Simulation summary

When BCrW in P-62m is calculated with PBE, the ΔH_f is -0.4 eV per atom. We ran r²SCAN+rVV10 on ZrNCl in P4/nmm and found that its ΔH_f is -2.0 eV per atom. We ran PBE on Na2BeSi5 in I-42d and found that its ΔH_f is 0.1 eV per atom. We ran r2SCAN on PtSnY2 in P21/m and found that its ΔH_f is -1.1 eV per atom. When AuCs3Se in Pnma is calculated with PBE, the ΔH_f is -0.7 eV per atom. When Cr5Ga in C2/m is calculated with r²SCAN+rVV10, the ΔH_f is -0.1 eV per atom. When CoLi5Ni2Si4 in P-3m1 is calculated with r2SCAN, the ΔH_f is -0.3 eV per atom. When CaHfK2Te4 in P2/m is calculated with PBE, the ΔH_f is -1.1 eV per atom.